With DFT-PBE, we obtain for the RuNiGe2(100) surface (P21, #4) (9.5 Å film) a workfunction of 4.4 eV. Calculations on the PtPdGeSi(010) surface (P21/m, #11) (5.4 Å film) with DFT-PBEsol yield a workfunction of 4.6 eV.